DFT results

Formula & System & Method & Remark & per-cell infrared absorption intensity summed over x and y in the surface plane [km/mol] \\
\hline
(NH$_2$ + H)/Si(100)-(2×1) with one pair on every dimer and all pairs oriented alike along the row & band of the Si-H stretch of SiH bonded to three Si (one mode per cell) at the reacting site after the step N-H* + SiMe3(NMe2) → N-SiMe3* + HNMe2, A$_{cell}$ = 1.2 nm² & PBEsol & not checked against measurements; the product may have lower forms; rough, from few k-points & 38 \\